{"compound": "low-density a-InGaZnO4 (ρ = 5.24 g/cm³)", "system": "In atom (with a share of the trapped electrons; neighbours O at 2.10, 2.12 and 2.19 Å; nearest metal Zn at 2.53 Å; 1.8 Å from the defect) at an O vacancy (charge 0; the missing O was bonded to 2 In and 1 Zn; nearest metals In at 1.8 Å, Zn at 2.1 Å, In at 2.5 Å, Ga at 3.1 Å and Ga at 3.6 Å)", "method": "r2SCAN", "remark": "such values missed their lab check, which had only other elements; a learned potential made the glass", "quadrupole coupling C_Q of ¹¹⁵In [MHz]": 338, "field-gradient asymmetry η": 0.86}